r²SCAN run on hydrogen interstitial near the heterointerface of an amorphous HfO2 film on amorphous In2O3, 0.6 Å into the amorphous In2O3 from interface 1, bonded to 1 O at charge +1, bonded to 2 Hf + 1 In at charge -1 (remark: one site in one model; shallow levels aren't counted; its depth differs with its charge) finished: stable charge across the gap of amorphous In2O3 = 1 e